Q: What does HSE06 ΔSCF on r2SCAN+rVV10 geometries give for a surface Zn atom (bonded to 3 O; 1.4 Å below the adsorbate-free surface's top heavy atom) beside reacted H2O (split into OH (on Ga and In) and H (on O)) on InGaZnO4 (amorphous, bare surface) (coverage 0.86 per nm²) (remark: its lab check passed, but had no case like this; one small patch, and a learned potential made the glass; other products may be lower)?
A: The binding energy offset of the zinc 2p3/2 photoemission peak from the substrate's own peak is 1.07 eV.